DFT (PBEsol) gives the band of the Si-O stretch of O bonded to Hf and Si (mixed with the Si-O stretch of OH bonded to Si; the lower in wavenumber of 2 such; one mode per cell) at the reacting site before the step (O)2Hf(NEtMe)2* + H2O → (O)2Hf(NEtMe)(OH)* + HNEtMe (earlier: Hf(NEtMe)4 binds at O-H and loses NEtMe as HNEtMe, then the grafted group loses NEtMe as HNEtMe to another O-H) on amorphous SiO2 with a surface OH density of 4.1 nm⁻² (1.5 nm² cell) (remark: not checked against measurements; one small patch, and a learned potential made the glass; rough, from few k-points) an integrated IR absorption intensity per cell, summed over both in-plane polarisations of 1100 km/mol. hybrid DFT (HSE06) predicts that Hf-site La adjacent to Hf-site Sn (LaHf–SnHf) in monoclinic hafnium(IV) oxide (charge 0, spin 1/2, about C1 symmetry, nucleus: Hf with 7 O at 2.03 to 2.21 Å, 2.18 Å from the atom with the most spin) (remark: the isotropic part lacks core polarization) has a ¹⁷⁷Hf principal hyperfine coupling constant (smallest in magnitude) of -9.55 MHz, an intermediate-magnitude principal value of the ¹⁷⁷Hf hyperfine tensor of -10.0 MHz and a ¹⁷⁷Hf principal hyperfine coupling constant (largest in magnitude) of -11.4 MHz.